First-principles data

Task: estimate the HSE06+D3(BJ) result for C<sub>13</sub>H<sub>6</sub>F<sub>4</sub>O<sub>4</sub>Se [P2<sub>1</sub>2<sub>1</sub>2<sub>1</sub>].
Answer: V/N 11 A^3/atom

Task: estimate the GGA-PBEsol result for YTiPt<sub>2</sub> [P4/mmm].
Answer: bulk modulus 149 GPa